DFT results

Task: estimate the HSE06 result for Cr-doped monoclinic ZrO$_2$ (P21/c) with Cr on 6.25% of cation sites and charge-compensating vacancies on 1.56% of O sites (0 GPa, Zr$_{30}$Cr$_2$O$_{63}$ quasirandom supercell, single configuration) (remark: not checked against measurements).
Answer: shortest axis of the pseudocubic unit cell 5.142 angstrom, intermediate pseudocubic lattice parameter 5.166 angstrom and longest pseudocubic axis 5.327 angstrom